DFT results

Calculations on conversion of the ring species cyclo[C(CHCH₂)CHCHCHCH]* to cyclo[C(CHCH)CHCHCHCH]* with release of H* onto Co(0001) with optB88-vdW//rev-vdW-DF2 (remark: the same calculation in rev-vdW-DF2 missed its lab check) yield a reaction barrier measured from the adsorbed reactant of 0.60 eV.

With rev-vdW-DF2, we obtain for SiCl₂SiCl₃ dissociation into SiCl₃ and SiCl₂ on the Si-terminated (011) surface of PtSi (lattice axes b < a < c) (remark: this method missed its lab check; the saddle is mainly another motion than the bond's breaking; further bonds break past the saddle) a reaction barrier measured from the adsorbed reactant of 0.65 eV.

With r²SCAN+rVV10//rev-vdW-DF2, we obtain for SiH₃OCH(CH₃)₂* dissociation to CH₃CH(CH₃)O* and SiH₃* on the silicon-terminated (021) surface of C49-phase TiSi₂ (a < c < b setting) (remark: the same calculation in rev-vdW-DF2 missed its lab check; DFT didn't follow the whole path) a reaction barrier measured from the adsorbed reactant of 0.71 eV and an apparent activation energy relative to the gas-phase reactant of 0.09 eV.

Calculations on cyclo[CH(SiCl₃)CHCHCHCH](ads) → C5H5(ads) + SiCl₃(ads) over Si-terminated CoSi₂ (111) with rev-vdW-DF2 (remark: this method missed its lab check) yield a reaction barrier measured from the adsorbed reactant of 1.24 eV and an apparent activation energy relative to the gas-phase reactant of 0.47 eV.

With rev-vdW-DF2, we obtain for H–N bond scission in adsorbed NH to give adatoms on Ru(0001) precovered with NH at 5.9 nm⁻² (1.02 nm² cell) (remark: this method missed its lab check on clean surfaces' barriers) a reaction barrier measured from the adsorbed reactant of 1.23 eV, an Ea,rev (from separately adsorbed products) of 1.36 eV and a transition-state energy relative to that on the clean surface, both referenced to the gas phase of 0.59 eV.

Calculations on the dissociation of adsorbed SiH(CH₃)₃ into adsorbed Si(CH₃)₃ and H on Ir(111) with r²SCAN+rVV10//rev-vdW-DF2 (remark: the same calculation in rev-vdW-DF2 missed its lab check; the path may rise further; it probably has a faster way to split; only an estimate, as no saddle converged) yield a reaction barrier measured from the adsorbed reactant of 0.15 eV and an apparent activation energy relative to the gas-phase reactant of -0.41 eV.

Calculations on the dissociation of adsorbed CH₂C(C)CHCHC to adsorbed CHCHC and CH₂CC on Sc/Si-terminated ScSi(010) (c < a < b setting) with r²SCAN+rVV10//rev-vdW-DF2 (remark: the same calculation in rev-vdW-DF2 missed its lab check) yield a reaction barrier measured from the adsorbed reactant of 1.44 eV.

Calculations on CH₂CH(ads) → CH₂C(ads) + H(ads) on Si-terminated IrSi(011) (axes b < a < c) with RPBE//rev-vdW-DF2 yield a reaction barrier measured from the adsorbed reactant of 1.47 eV.

Calculations on the reaction CO* → C* + O* on Al-terminated γ-TiAl(110) with r²SCAN+rVV10//rev-vdW-DF2 (remark: the same calculation in rev-vdW-DF2 missed its lab check; the slab's lower magnetic state isn't used) yield a reaction barrier measured from the adsorbed reactant of 0.38 eV and an apparent activation energy relative to the gas-phase reactant of -1.32 eV.

Calculations on the reaction Ni(CO)3* → Ni(CO)2* + CO* on Ni/Si-terminated NiSi(010) (axes b < a < c) with optB88-vdW//rev-vdW-DF2 (remark: the same calculation in rev-vdW-DF2 missed its lab check) yield a reaction barrier measured from the adsorbed reactant of 0.10 eV.

With RPBE//rev-vdW-DF2, we obtain for the dissociation of adsorbed CH₃N(C)CH₃ into adsorbed CH₃N(C)CH₂ and H on Rh(111) a reaction barrier measured from the adsorbed reactant of 1.39 eV.

With r²SCAN+rVV10//rev-vdW-DF2, we obtain for the reaction ZrCpCl2* → ZrCpCl* + Cl* on Si-terminated ZrSi2(021) (axes c < a < b) (remark: the same calculation in rev-vdW-DF2 missed its lab check) a reaction barrier measured from the adsorbed reactant of 0.90 eV.

Calculations on Al(C₂H₅)₂(acac)* decomposition to Al(C₂H₅)₂* and acac* over Al/Sc-terminated Al₃Sc(111) (acac: acetylacetonate) with RPBE//rev-vdW-DF2 (remark: DFT didn't follow the whole path; the reactant is unbound in this method, so this means little) yield a reaction barrier measured from the adsorbed reactant of 0.40 eV.

With RPBE//rev-vdW-DF2, we obtain for the reaction Mo((CH3)3CN)2(N(CH3)2)(NH2)* → Mo((CH3)3CN)2(HN(CH3)2)(NH)* on Mo/N-terminated β-Mo2N(001) a reaction barrier measured from the adsorbed reactant of 1.69 eV.

With r²SCAN+rVV10//rev-vdW-DF2, we obtain for BN* dissociation to B* and N* on the Si-terminated (112) surface of tetragonal WSi₂ (remark: the same calculation in rev-vdW-DF2 missed its lab check; the surface itself rearranges) a reaction barrier measured from the adsorbed reactant of 1.60 eV.

Calculations on CH₃N_ads → CH₂N_ads + H_ads on aluminum-terminated Al₃Ta(110) with optB88-vdW//rev-vdW-DF2 (remark: the same calculation in rev-vdW-DF2 missed its lab check) yield a reaction barrier measured from the adsorbed reactant of 1.30 eV.